Computed values

Task: estimate the vdW-DF3-opt1 result for the (110) surface of Y5AsSb4 in I4/mmm (12.1 Å film) (remark: doubtful: it includes the strain energy of another functional's geometry).
Answer: surface energy per unit area 0.73 J m-2

Q: What does r2SCAN+SOC give for the (0 0 1) face of WSc in P4/nmm, #129 (7.5 Å film)?
A: The surface energy per unit area is 0.81 J m-2.

Q: What does N12 give for the (010) surface of Cd5STe4 in Cm (9.0 Å film) (remark: doubtful: it includes the strain energy of another functional's geometry)?
A: The surface energy per unit area is 0.17 J m-2.

Task: estimate the r2SCAN result for the (1 1 0) face of monoclinic V₆C₅ in C2/m, #12 (12.5 Å film).
Answer: surface energy per unit area 3.06 J m-2

Q: What does PBEsol give for the (101) surface of L10 AuCu in P4/mmm (19.9 Å film)?
A: The surface energy per unit area is 1.20 J m-2.

Q: What does r2SCAN give for the (1 1 0) face of In₃Pd₂Mg₂ in C2/m, #12 (7.8 Å film) (remark: doubtful: the cells may differ in a second way, such as a distortion that only some of them made, so their differences needn't come from the stated change)?
A: The surface energy per unit area is 0.80 J m-2.

Task: estimate the PBEsol result for the (0 1 0) face of ordered BaSn₀.₅Ge₀.₅ in Amm2, #38 (10.3 Å film).
Answer: surface energy per unit area 0.75 J m-2

Q: What does LDA give for the (101̄0) face of RhMn₅ in P6̄2m, #189 (11.3 Å film) (remark: doubtful: it includes the strain energy of another functional's geometry)?
A: The surface energy per unit area is 3.79 J m-2.